GGA-PBE predicts that a neutral Sb vacancy (site 3 of 3) in Al3AsSb2 (P-4m2) (24-atom cell) has a mean outward shift of the defect site's first shell of neighbours of -0.246 Å and a largest shift of a host atom of 1.159 Å. GGA-PBE predicts that a (010)-oriented SnGeSb2Te5 surface (Cm) (9.2 Å film) (remark: doubtful: it includes the strain energy of another functional's geometry) has a surface energy of 0.2 J/m2. GGA-PBEsol gives a (100) film of TiO2 (about 14 Å thick) an ionization potential of 7.6 eV. PBE0@PBE predicts that a (100)-oriented Ga3PAs2 surface (Imm2) (4.0 Å film) has an ionization potential of 6.1 eV.